First-principles data

InGaZnO4 (amorphous, low density, 5.53 g/cm³), O atom (neighbours Zn at 1.98 Å (which has 4 O), Zn at 1.99 Å (4 O), In at 2.08 Å (5 O), In at 2.38 Å (4 O); 3.69 Å from the defect) at an O vacancy holding one H (charge -1; as H on metal; the missing O was bonded to 3 In and 1 Zn; nearest metals In at 1.7 Å, Zn at 2.0 Å, In at 2.5 Å, In at 2.7 Å and In at 2.8 Å) by HSE06 ΔSCF on r2SCAN geometries (remark: not checked against measurements; a learned potential made the glass; it may ionize in a larger cell; metals trap two of the electrons, and in HSE06 such forms are almost never as stable as charge +1; without the cell's charged background, about 0.2 eV higher per unit of positive charge) -> ΔE_B(O 1s) with respect to the pristine-film O average -0.63 eV
low-cristobalite SiO2 (101) facet terminated by single silanols at 4.9/nm², O atom (in Cl3H3HfO4Ta; bonded to H, Ta and Hf) of the adsorbed product of the step Ta-O-H* + HfCl4 → Ta-O-HfCl3* + HCl (earlier: TaCl5 binds at O-H and loses Cl as HCl, then H2O replaces the grafted group's Cl with OH, releasing HCl (four times)), coverage 0.61 per nm² by r2SCAN ΔSCF on r2SCAN+rVV10 geometries (remark: not checked against measurements; the product may have lower forms) -> ΔE_B(O 1s) relative to O bound to 2 H in H2O(g) -1.65 eV, O 1s BE shift, initial-state part (reference: O bonded to 2 H in gas-phase H2O) 1.09 eV, final-state contribution to the O 1s core-level shift relative to O bonded to 2 H in gas-phase H2O -2.74 eV